Computed values

[DFT-r2SCAN] amorphous InGaZnO4 (cooled at 270 K/ps), O atom (bonded to 3 In and 1 Ga at 2.11 to 2.17 Å), defect-free, quenched sample 4 (remark: such values missed their lab check; a learned potential made the glass): C_Q(¹⁷O) = -1.41 MHz, EFG tensor asymmetry = 0.46
[rev-vdW-DF2] CH3CH2CH adsorbed on Si-terminated ZrSi2(021) (axes c < a < b) (remark: this method missed its lab check): E_form using CH4 gas and H2 gas as references = 1.71 eV